Computed values

Q: What does GFN1-xTB (tight binding) give for Ti₈C₅ in No. 166 (under biaxial strain of -1.2% in the (0001) plane)?
A: The E(ε) − E(0) is 3.524 meV atom⁻¹ and the ⟨σ∥⟩ (tension positive) is -4.496 GPa.